{"compound": "combined attack of HF and H3O⁺ on a Si(OSiH3)2F-OSiH3 cluster representing SiO2 with Si–O bond rupture in aqueous medium", "system": "associative reaction path, 1 M etchant as a preformed complex, 3 added explicit waters", "method": "r2SCAN-D4/SMD//B3LYP-D4", "remark": "this method missed its lab check; in ωB97M-V/SMD it lies below a neighboring minimum, so is no barrier from that side", "Gibbs energy ΔG of transition state 2 (transfer of hydrogen) relative to the infinitely separated reactants at 25 °C [kJ/mol]": 52.7}